compound; symmetry; case; method; remark; result
cubic diamond (carbon); -; boron–sulfur defect pair (B(C)–S(C)), energetically preferred configuration in each charge state; r²SCAN; -; "Ω_rel at q = 0 9.6 Å^3; min. slope of formation energy vs. (001) biaxial tensile strain across orientational variants of the defect, charge 0 -558 meV/%; maximum dE_f/dε over defect orientations for biaxial tensile strain in the (001) plane, charge state 0 -448 meV/%; strain sensitivity of the defect formation energy under [110] uniaxial tensile stress, signed minimum over orientations (q = 0) -303 meV/%; strain sensitivity of the defect formation energy under [110] uniaxial tensile stress, signed maximum over orientations (q = 0) -218 meV/%"
alpha-quartz silicon dioxide; -; gallium–gallium defect pair (Ga(Si)–Ga(Si)), energetically preferred configuration in each charge state; HSE06; not checked against measurements; "relaxation volume of the defect with charge -1, electron chemical potential at the VBM 18.6 Å^3; relaxation volume in charge state -1 with the Fermi level at the conduction band minimum 1.7 Å^3"
alpha-quartz germanium oxide; -; aluminum at an interstitial site (Al(i)), ground-state configuration along the migration path; HSE06; "a rival form or path lies close; not checked against measurements"; "relaxation volume of the defect with charge +3, electron chemical potential at the VBM -3.3 Å^3; relaxation volume in charge state +3 with the Fermi level at the conduction band minimum 23.6 Å^3"
α-aluminium oxide; R-3c; zirconium–hydrogen defect pair (Zr(Al)–H(i)), energetically preferred configuration in each charge state; HSE06; "the pair may not be bound; not checked against measurements"; "relaxation volume of the defect with charge +2, electron chemical potential at the VBM 16.7 Å^3; relaxation volume in charge state +2 with the Fermi level at the conduction band minimum 33.1 Å^3; formation energy shift per percent of tensile biaxial (001) strain, q = +2, at EF = EV -152 meV/%; lowest slope of formation energy vs. tensile strain among defect orientations, uniaxial stress along [100], charge +2, Fermi level at the valence band maximum -80 meV/%; max ∂E_form/∂ε for [100] uniaxial stress, tension positive, maximum taken over orientations, charge state q = +2, εF = VBM -6 meV/%"
monoclinic HfO2; P21/c; F on O's site next to Sr on Hf's site, in its lowest form at each charge; HSE06; not checked against measurements; "relaxation volume of the defect with charge -1, electron chemical potential at the VBM 13.1 Å^3; relaxation volume in charge state -1 with the Fermi level at the conduction band minimum 13.0 Å^3; formation energy shift per percent of tensile biaxial (001) strain, q = -1, at EF = EV -252 meV/%; dE_f/dε (uniaxial stress ∥ [100], tensile ε > 0, q = -1, EF = E_VBM) -123 meV/%"
diamond cubic Si; Fd-3m; Zn on Si's site next to interstitial Co, in its lowest form at each charge; DD-r2SCAN; the spin is unsure; "Ω_rel at q = 0 3.9 Å^3; min. slope of formation energy vs. (001) biaxial tensile strain across orientational variants of the defect, charge 0 -59 meV/%; maximum dE_f/dε over defect orientations for biaxial tensile strain in the (001) plane, charge state 0 -16 meV/%; strain sensitivity of the defect formation energy under [110] uniaxial tensile stress, signed minimum over orientations (q = 0) -42 meV/%; strain sensitivity of the defect formation energy under [110] uniaxial tensile stress, signed maximum over orientations (q = 0) 27 meV/%"
CaF2; Fm-3m; vacancy of Ca next to interstitial F, in its lowest form at each charge; DD-r2SCAN; not checked against measurements; "relaxation volume of the defect with charge -1, electron chemical potential at the VBM 14.3 Å^3; relaxation volume in charge state -1 with the Fermi level at the conduction band minimum 3.0 Å^3; formation energy shift per percent of tensile biaxial (001) strain, q = -1, at EF = EV -121 meV/%; lowest slope of formation energy vs. tensile strain among defect orientations, uniaxial stress along [110], charge -1, Fermi level at the valence band maximum -50 meV/%; max ∂E_form/∂ε for [110] uniaxial stress, tension positive, maximum taken over orientations, charge state q = -1, εF = VBM -17 meV/%"
zinc-blende aluminum arsenide; -; silver at an interstitial site (Ag(i)), ground-state configuration along the migration path; HSE06; "a rival form or path lies close; not checked against measurements"; "relaxation volume of the defect with charge +1, electron chemical potential at the VBM 13.6 Å^3; relaxation volume in charge state +1 with the Fermi level at the conduction band minimum 10.2 Å^3"
bixbyite In2O3; Ia-3; F on O's site next to Zn on In's site, in its lowest form at each charge; DD-r2SCAN; not checked against measurements; "Ω_rel at q = 0 -2.4 Å^3; min. slope of formation energy vs. (001) biaxial tensile strain across orientational variants of the defect, charge 0 18 meV/%; maximum dE_f/dε over defect orientations for biaxial tensile strain in the (001) plane, charge state 0 35 meV/%; strain sensitivity of the defect formation energy under [110] uniaxial tensile stress, signed minimum over orientations (q = 0) -3 meV/%; strain sensitivity of the defect formation energy under [110] uniaxial tensile stress, signed maximum over orientations (q = 0) 25 meV/%"
wurtzite gallium(III) nitride; -; zinc–zinc defect pair (Zn(Ga)–Zn(Ga)), energetically preferred configuration in each charge state; HSE06; "the pair may not be bound; not checked against measurements"; "relaxation volume of the defect with charge -2, electron chemical potential at the VBM 4.6 Å^3; relaxation volume in charge state -2 with the Fermi level at the conduction band minimum -7.6 Å^3; formation energy shift per percent of tensile biaxial (001) strain, q = -2, at EF = EV -45 meV/%; lowest slope of formation energy vs. tensile strain among defect orientations, uniaxial stress along [100], charge -2, Fermi level at the valence band maximum -16 meV/%; max ∂E_form/∂ε for [100] uniaxial stress, tension positive, maximum taken over orientations, charge state q = -2, εF = VBM -14 meV/%"
4H-silicon carbide; P6_3mc; nitrogen–sulfur defect pair (N(C)–S(C)), energetically preferred configuration in each charge state; HSE06; not checked against measurements; "Ω_rel at q = 0 9.7 Å^3; formation energy sensitivity to equibiaxial tensile strain in the (001) plane for the defect with charge 0, ∂E_form/∂ε -319 meV/%; strain sensitivity of the defect formation energy under [100] uniaxial tensile stress, signed minimum over orientations (q = 0) -152 meV/%; strain sensitivity of the defect formation energy under [100] uniaxial tensile stress, signed maximum over orientations (q = 0) -75 meV/%"
wurtzite aluminum nitride; -; calcium–hafnium defect pair (Ca(Al)–Hf(Al)), energetically preferred configuration in each charge state; r²SCAN; not checked against measurements; "relaxation volume of the defect with charge -1, electron chemical potential at the VBM 21.8 Å^3; relaxation volume in charge state -1 with the Fermi level at the conduction band minimum 15.1 Å^3; formation energy shift per percent of tensile biaxial (001) strain, q = -1, at EF = EV -623 meV/%; lowest slope of formation energy vs. tensile strain among defect orientations, uniaxial stress along [100], charge -1, Fermi level at the valence band maximum -226 meV/%; max ∂E_form/∂ε for [100] uniaxial stress, tension positive, maximum taken over orientations, charge state q = -1, εF = VBM -214 meV/%"
hexagonal La2O3; P-3m1; Y on La's site next to Y on La's site, in its lowest form at each charge; r²SCAN; not checked against measurements; "Ω_rel at q = 0 -14.2 Å^3; formation energy sensitivity to equibiaxial tensile strain in the (001) plane for the defect with charge 0, ∂E_form/∂ε 142 meV/%; strain sensitivity of the defect formation energy under [100] uniaxial tensile stress, signed minimum over orientations (q = 0) 27 meV/%; strain sensitivity of the defect formation energy under [100] uniaxial tensile stress, signed maximum over orientations (q = 0) 28 meV/%"
zinc-blende GaP; F-43m; Ni on Ga's site, in its lowest form at each charge; DD-r2SCAN; not checked against measurements; "relaxation volume of the defect with charge -2, electron chemical potential at the VBM -6.2 Å^3; relaxation volume in charge state -2 with the Fermi level at the conduction band minimum -0.5 Å^3; formation energy shift per percent of tensile biaxial (001) strain, q = -2, at EF = EV 41 meV/%; lowest slope of formation energy vs. tensile strain among defect orientations, uniaxial stress along [110], charge -2, Fermi level at the valence band maximum 7 meV/%; max ∂E_form/∂ε for [110] uniaxial stress, tension positive, maximum taken over orientations, charge state q = -2, εF = VBM 33 meV/%"
wurtzite zinc(II) oxide; -; platinum-for-zinc substitution (Pt(Zn)), energetically preferred configuration in each charge state; r²SCAN; "the spin is unsure; not checked against measurements"; "Ω_rel at q = 0 8.2 Å^3; formation energy sensitivity to equibiaxial tensile strain in the (001) plane for the defect with charge 0, ∂E_form/∂ε -200 meV/%; strain sensitivity of the defect formation energy under [100] uniaxial tensile stress, signed minimum over orientations (q = 0) -104 meV/%; strain sensitivity of the defect formation energy under [100] uniaxial tensile stress, signed maximum over orientations (q = 0) -27 meV/%"
monoclinic ZrO2; P21/c; C on O's site next to Ti on Zr's site, in its lowest form at each charge; DD-r2SCAN; not checked against measurements; "relaxation volume of the defect with charge +2, electron chemical potential at the VBM -3.9 Å^3; relaxation volume in charge state +2 with the Fermi level at the conduction band minimum -3.3 Å^3; formation energy shift per percent of tensile biaxial (001) strain, q = +2, at EF = EV 80 meV/%; dE_f/dε (uniaxial stress ∥ [100], tensile ε > 0, q = +2, EF = E_VBM) 19 meV/%"
molybdenum monocarbide; P-6m2; V_C–F complex, 6 Mo and 8 C around the fluorine atom; r²SCAN; rough, from a coarse k-mesh; relaxation volume 2.2 Å^3
cubic cadmium telluride; -; chlorine-for-tellurium substitution (Cl(Te)), energetically preferred configuration in each charge state; DD-r2SCAN; not checked against measurements; "relaxation volume of the defect with charge +1, electron chemical potential at the VBM -1.6 Å^3; relaxation volume in charge state +1 with the Fermi level at the conduction band minimum 11.8 Å^3; formation energy shift per percent of tensile biaxial (001) strain, q = +1, at EF = EV 3 meV/%; dE_f/dε (uniaxial stress ∥ [110], tensile ε > 0, q = +1, EF = E_VBM) 1 meV/%"
dimolybdenum carbide; Pbcn; diffusion of interstitial chlorine, top of the in-plane migration barrier, (010) plane, Cl in a 6Mo+4C environment, host C off-lattice; r²SCAN; rough, from a coarse k-mesh; relaxation volume 17.6 Å^3
zinc-blende indium(III) phosphide; -; antimony at an interstitial site (Sb(i)), ground-state configuration along the migration path; PBEsol; "a rival form or path lies close; the same calculation in r2SCAN missed its lab check"; "relaxation volume of the defect with charge +1, electron chemical potential at the VBM 36.0 Å^3; relaxation volume in charge state +1 with the Fermi level at the conduction band minimum 48.8 Å^3"
rutile stannic oxide; P4_2/mnm; fluorine–zinc defect pair (F(O)–Zn(Sn)), energetically preferred configuration in each charge state; r²SCAN; not checked against measurements; "relaxation volume of the defect with charge -1, electron chemical potential at the VBM 1.4 Å^3; relaxation volume in charge state -1 with the Fermi level at the conduction band minimum -7.2 Å^3; formation energy shift per percent of tensile biaxial (001) strain, q = -1, at EF = EV -37 meV/%; dE_f/dε (uniaxial stress ∥ [100], tensile ε > 0, q = -1, EF = E_VBM) -7 meV/%"
dinickel silicide; Pnma; helium at an interstitial site (He(i)), preferred site, He with 2 neighboring Ni, host Ni displaced from regular lattice positions; r²SCAN; rough, from a coarse k-mesh; relaxation volume 10.6 Å^3
CuAu-type GaInAs2; -; osmium-for-gallium substitution (Os(Ga)), ordered phase of the alloy, minimum-energy defect configuration at each q; DD-r2SCAN; not checked against measurements; "relaxation volume of the defect with charge +1, electron chemical potential at the VBM -1.7 Å^3; relaxation volume in charge state +1 with the Fermi level at the conduction band minimum 14.2 Å^3; formation energy shift per percent of tensile biaxial (001) strain, q = +1, at EF = EV -22 meV/%; slope of defect formation energy vs. tensile strain, uniaxial stress loading along tetragonal [100], charge +1, Fermi level at VBM -11 meV/%"
rhombohedral lanthanum aluminum oxide; R-3c; tin-for-aluminum substitution (Sn(Al)), energetically preferred configuration in each charge state; HSE06; "rough, as the host's stress is far from linear; not checked against measurements"; "relaxation volume of the defect with charge -1, electron chemical potential at the VBM 24.0 Å^3; relaxation volume in charge state -1 with the Fermi level at the conduction band minimum 25.4 Å^3; formation energy shift per percent of tensile biaxial (001) strain, q = -1, at EF = EV -538 meV/%; lowest slope of formation energy vs. tensile strain among defect orientations, uniaxial stress along [100], charge -1, Fermi level at the valence band maximum -341 meV/%; max ∂E_form/∂ε for [100] uniaxial stress, tension positive, maximum taken over orientations, charge state q = -1, εF = VBM -8 meV/%"
zinc-blende ZnS; -; silver–vacancy defect pair (Ag(Zn)–Va(Zn)), energetically preferred configuration in each charge state; HSE06; not checked against measurements; "relaxation volume of the defect with charge -1, electron chemical potential at the VBM 4.9 Å^3; relaxation volume in charge state -1 with the Fermi level at the conduction band minimum -5.2 Å^3; minimum dE_f/dε over defect orientations for biaxial tensile strain in the (001) plane, q = -1, EF at the VBM -52 meV/%; maximum dE_f/dε over defect orientations for biaxial tensile strain in the (001) plane, q = -1, EF at the VBM 49 meV/%; lowest slope of formation energy vs. tensile strain among defect orientations, uniaxial stress along [110], charge -1, Fermi level at the valence band maximum -38 meV/%; max ∂E_form/∂ε for [110] uniaxial stress, tension positive, maximum taken over orientations, charge state q = -1, εF = VBM 64 meV/%"
cubic yttrium(III) oxide; Ia-3; aluminum–fluorine defect pair (Al(Y)–F(O)), energetically preferred configuration in each charge state; HSE06; not checked against measurements; "relaxation volume of the defect with charge -1, electron chemical potential at the VBM 2.2 Å^3; relaxation volume in charge state -1 with the Fermi level at the conduction band minimum -2.5 Å^3; minimum dE_f/dε over defect orientations for biaxial tensile strain in the (001) plane, q = -1, EF at the VBM -39 meV/%; maximum dE_f/dε over defect orientations for biaxial tensile strain in the (001) plane, q = -1, EF at the VBM 0 meV/%; lowest slope of formation energy vs. tensile strain among defect orientations, uniaxial stress along [110], charge -1, Fermi level at the valence band maximum -73 meV/%; max ∂E_form/∂ε for [110] uniaxial stress, tension positive, maximum taken over orientations, charge state q = -1, εF = VBM 62 meV/%"
hafnon (hafnium orthosilicate); -; phosphorus–yttrium defect pair (P(Si)–Y(Hf)), energetically preferred configuration in each charge state; DD-r2SCAN; not checked against measurements; "relaxation volume of the defect with charge +1, electron chemical potential at the VBM 8.1 Å^3; relaxation volume in charge state +1 with the Fermi level at the conduction band minimum 12.0 Å^3"
magnesia; Fm-3m; aluminum–sodium defect pair (Al(Mg)–Na(Mg)), energetically preferred configuration in each charge state; HSE06; not checked against measurements; "Ω_rel at q = 0 0.6 Å^3; min. slope of formation energy vs. (001) biaxial tensile strain across orientational variants of the defect, charge 0 -11 meV/%; maximum dE_f/dε over defect orientations for biaxial tensile strain in the (001) plane, charge state 0 -4 meV/%; strain sensitivity of the defect formation energy under [110] uniaxial tensile stress, signed minimum over orientations (q = 0) -14 meV/%; strain sensitivity of the defect formation energy under [110] uniaxial tensile stress, signed maximum over orientations (q = 0) 10 meV/%"
Ni; Fm-3m; S on Ni's site; RPBE; this method missed its lab check; "relaxation volume 2.3 Å^3; formation energy sensitivity to equibiaxial tensile strain in the (111) plane, ∂E_form/∂ε -37 meV/%; strain sensitivity of the defect formation energy under [100] uniaxial tensile stress, signed minimum over orientations -18 meV/%; strain sensitivity of the defect formation energy under [100] uniaxial tensile stress, signed maximum over orientations -2 meV/%"
zinc-blende gallium(III) arsenide; -; tungsten-for-gallium substitution (W(Ga)), energetically preferred configuration in each charge state; HSE06; the spin is unsure; "Ω_rel at q = 0 3.0 Å^3; min. slope of formation energy vs. (001) biaxial tensile strain across orientational variants of the defect, charge 0 -22 meV/%; maximum dE_f/dε over defect orientations for biaxial tensile strain in the (001) plane, charge state 0 -1 meV/%; strain sensitivity of the defect formation energy under [110] uniaxial tensile stress, signed minimum over orientations (q = 0) -11 meV/%; strain sensitivity of the defect formation energy under [110] uniaxial tensile stress, signed maximum over orientations (q = 0) -1 meV/%"
zinc-blende GaSb; F-43m; Si on Sb's site, in its lowest form at each charge; r²SCAN; not checked against measurements; "relaxation volume of the defect with charge -1, electron chemical potential at the VBM -16.9 Å^3; relaxation volume in charge state -1 with the Fermi level at the conduction band minimum -39.5 Å^3; formation energy shift per percent of tensile biaxial (001) strain, q = -1, at EF = EV 65 meV/%; dE_f/dε (uniaxial stress ∥ [110], tensile ε > 0, q = -1, EF = E_VBM) 32 meV/%"
AlTa2C; P6_3/mmc; diffusion of interstitial boron, at the rate-limiting saddle point for three-dimensional migration, B adjacent to 2 C and 1 Ta, while at equilibrium B replaces one C and pushes it off its site; r²SCAN; rough, from a coarse k-mesh; relaxation volume 8.8 Å^3